Calculations on MgHg5Se4Te2 [P3m1, trigonal] (under biaxial strain of -2% in the (0001) plane) with r²SCAN yield a lattice constant a of 4.353 Å, a lattice constant c of 22.17 Å, a density of 7.294 g/cm³, a mean distance to the nearest neighbour of 2.674 Å, a shortest distance from Te to its first shell of neighbours of 2.782 Å and a longest distance from Te to its first shell of neighbours of 2.827 Å.